Ti3Ru [Cmcm] was studied in r²SCAN, where its phonon-limited resistivity at 300 K equals 36.4 μΩ cm.
Within r²SCAN, Ta<sub>2</sub>ZrWC<sub>3</sub> [R3m, #160] (in the unit cell of Ta<sub>2</sub>NbWC<sub>3</sub>) is found to have a phonon-limited resistivity at 300 K of 71.8 μΩ cm.
Within PBEsol, CaAg5Mg [I-4m2] is found to have a phonon-limited resistivity at 300 K of 7.1 μΩ cm.
Within PBEsol, MgTa<sub>2</sub>C [R-3m, #166] is found to have a phonon-limited resistivity at 300 K of 37.4 μΩ cm.
W<sub>2</sub>Ti<sub>2</sub>Si<sub>3</sub>Ge [Pm, #6] was studied in r²SCAN, where its phonon-limited resistivity at 300 K equals 25.9 μΩ cm.
ZrTaV<sub>4</sub> [F-43m, #216] was studied in PBEsol (remark: doubtful), where its phonon-limited resistivity at 300 K equals 104.0 μΩ cm.
Within r²SCAN, Sc2HfGa [P4/mmm] is found to have a phonon-limited resistivity at 300 K of 45.9 μΩ cm.
Within PBEsol, Mg<sub>4</sub>IrPtSi<sub>2</sub> [P-6m2, #187] (in the unit cell of Mg<sub>4</sub>IrPtAl<sub>2</sub>) is found to have a phonon-limited resistivity at 300 K of 10.5 μΩ cm.